DFT results

InAs (F-43m) with Ge on 3.7% of the In sites (6.6×10²⁰ cm⁻³), periodic array of neutral dopants, at the undoped r2SCAN+rVV10 lattice, no spin-orbit coupling by HSE06 on r²SCAN geometries (remark: not checked against measurements; the sampled k-points may miss some valleys) -> Fermi level relative to the conduction band minimum of the undoped host at the same electron concentration with a jellium background 1.402 eV
Langmuir–Hinshelwood step MoCl₂* + H* → MoCl* + HCl* on the Si-terminated (10-11) plane of hexagonal-phase MoSi₂ by optB88-vdW//rev-vdW-DF2 (remark: this method puts whole depositions too far uphill; a bond is so stretched that an adsorbate may be little more than its pieces) -> reaction energy for separately adsorbed reactants and products 1.16 eV
amorphous SiO2 with 2.1 OSiMe3 and 2.1 OH per nm², C atom (in C2H4O2; bonded to 2 O and C, and to C of the surface) of reacted acetic acid (turned into C3H7O2 (with CH3 from the slab, on Si)), coverage 0.69 per nm² by r²SCAN ΔSCF on r²SCAN+rVV10 geometries (remark: its lab check passed, but had no case like this; one small patch, and a learned potential made the glass; the surface is metastable, as it has a lower form; other products may be lower) -> C 1s core-level binding energy (CLBE, from the surface's pre-adsorption vacuum level, aligned to one measured peak) 292.72 eV
the gas-phase reaction Al(NMe2)3 + H2S → Al(NMe2)2(SH) + HNMe2 by PBE0-D3(BJ) (remark: not checked against measurements; the reactants first form a complex; the barrier from the reactants' complex may be much higher) -> ΔH^‡ at 298 K for one step, referenced to isolated reactants -24.2 kJ mol⁻¹, activation entropy ΔS‡ at 298 K and 1 bar, elementary step, referenced to the isolated reactants -142 J/(mol K)